optB88-vdW//rev-vdW-DF2 run on reaction 2 CoCp2(g) + 5/2 [Al(N(CH3)2)3]2(g) + 5/2 H2(g) → Co2Al5(s) + 15 CH3NCH2(g) + 10 C2H4(g) (remark: this method missed its lab check, putting depositions too far uphill) finished: reaction free energy ΔG(T = 400 °C, pi = 1 bar for each gas) = 0.09 eV